{"formula": "orthorhombic SmBe2ScS5", "sg": "Cmc21", "xc": "r²SCAN+rVV10", "density [g/cm³]": 3.76, "energy above competing phases [meV/atom]": 157}
{"formula": "tetragonal Sc2Co2Pd2CdIn", "sg": "P4mm", "xc": "DFT (r2SCAN)", "density [g/cm³]": 8.23, "energy above competing phases [meV/atom]": 75, "cohesive energy [eV/atom]": 4.13, "states at Fermi level [per eV per atom]": 0.43}
{"formula": "orthorhombic NiAlBO4(111) surface", "sg": "Pnma", "xc": "DFT (r2SCAN)", "surface energy [J/m²]": 1.67}
{"formula": "monoclinic Fe4Co3Ni(001) surface", "sg": "P2/m", "xc": "DFT (r2SCAN)", "work function [eV]": 4.77}
{"formula": "tetragonal YFe4Al8", "sg": "I4/mmm", "xc": "DFT (r2SCAN)", "volume [Å³ per atom]": 14.6}
{"formula": "Ti2BS", "sg": "P63/mmc", "case": "(20-21) surface", "xc": "DFT (PBEsol)", "surface energy [J/m²]": 2.07}
{"formula": "tetragonal Mn9C2N4", "sg": "P42/mnm", "xc": "r²SCAN+rVV10", "largest atomic moment [μB]": 3.15, "magnetisation [T]": 0.00, "size of the spin polarisation at Fermi level [%]": 0.00, "lead of parallel spins over the best other order [meV per magnetic atom]": -138}
{"formula": "tetragonal CrGa4Ge", "sg": "P4/mmm", "xc": "DFT (r2SCAN)", "density [g/cm³]": 5.91, "energy above competing phases [meV/atom]": 300, "cohesive energy [eV/atom]": 2.91, "states at Fermi level [per eV per atom]": 0.41}
{"formula": "Y6MnTe2", "sg": "P-62m", "case": "j: 0.95, double counting: fixed, bands: r2scan, kelvin: 600", "xc": "r²SCAN+DMFT at 600 K with J = 0.95 eV and a fixed double counting, paramagnetic", "paramagnet's gap by DMFT [eV]": 0.0, "paramagnet's largest lasting local moment along one axis by DMFT [μB]": 2.69, "largest instantaneous local moment along one axis by DMFT [μB]": 3.20}
{"formula": "rhombohedral bismuth chromite", "sg": "R3c", "observed": "BiCrO3 (C2/c): saturation moment per atom 0.01 μB (in a saturating field, approximate weak net moment of antiferromagnet, below 120 K)", "xc": "r²SCAN+rVV10", "net moment [μB per atom]": 0.00}
{"formula": "triclinic ScW2N5", "sg": "P-1", "xc": "DFT (r2SCAN)", "volume [Å³ per atom]": 13.3}
{"formula": "monoclinic CaBe(CO3)2", "sg": "Pc", "xc": "G₀W₀@r²SCAN", "calculated excess of the least direct gap over the band gap by G0W0, before the exciton [eV]": 0.00}